DFT results

According to r²SCAN+U, La2NiTiO6 [P21/c] (at 300 K) has a lattice thermal conductivity within one 100 nm grain (a) of 2.7 W/(m K), a lattice thermal conductivity within one 100 nm grain (b) of 2.5 W/(m K) and a lattice thermal conductivity within one 100 nm grain (c) of 2.7 W/(m K).